Computed values

Crystal  Symmetry  Case  Functional  Remark  Result
monoclinic Zr3PtS4Te4  P2/m  -  vdW-DF-cx  -  average DOS within approximately ±0.4 eV of the Fermi level 0.324 states/eV per atom
hexagonal Fe2Mo  P6_3/mmc  -  GGA-PBEsol  doubtful  average DOS within approximately ±0.4 eV of the Fermi level 1.229 states/eV per atom; DOS spin polarization near E_F 9.72 %; largest atomic spin magnetic moment 1.018 Bohr magnetons
triclinic Sc2W2BC2  P1  ε_biax = +0.8% in the (001) plane  r²SCAN  -  average DOS within approximately ±0.4 eV of the Fermi level 0.405 states/eV per atom; strain-induced change in total energy 2.126 meV per atom; average in-plane stress (σ_xx + σ_yy)/2 (tensile > 0) 3.144 GPa
monoclinic Hf2NbSnS8  P2/m  uniaxial [001] strain of +2%, laterally clamped  r2SCAN+D3(BJ)  -  average DOS within approximately ±0.4 eV of the Fermi level 0.267 states/eV per atom; strain-induced change in total energy 3.600 meV per atom; axial stress under uniaxial loading (tensile positive) 2.604 GPa
cubic CuVO3  Im-3  ε_biax = -3% in the (001) plane  BEEF-vdW  -  average DOS within approximately ±0.4 eV of the Fermi level 0.481 states/eV per atom
orthorhombic FeCoSi  Pnma  ε_biax = +1.2% in the (010) plane  r²SCAN  -  average DOS within approximately ±0.4 eV of the Fermi level 0.688 states/eV per atom; DOS spin polarization near E_F -48.30 %; largest atomic spin magnetic moment 2.320 Bohr magnetons
hexagonal Ba5Mg6  P-6m2  -  r²SCAN  -  average DOS within approximately ±0.4 eV of the Fermi level 0.992 states/eV per atom; isotropic shear modulus μ (Hill approximation) 8.84 GPa; E_VRH 22.61 GPa; stiffness matrix element C11 30.74 GPa; stiffness matrix element C12 9.99 GPa; stiffness matrix element C13 8.91 GPa
cubic La6YSe8  Fm-3m  -  LDA  -  average DOS within approximately ±0.4 eV of the Fermi level 0.426 states/eV per atom